Calculated properties

DFT (r2SCAN) run on Al_Si at the (101) twin boundary of MnP-type NiSi, substituted for Si where the boundary is most open, one solute atom per 1.01 nm² of grain boundary (remark: not checked against measurements) finished: solute binding energy relative to a substitutional site in bulk NiSi, negative if bound = -0.14 eV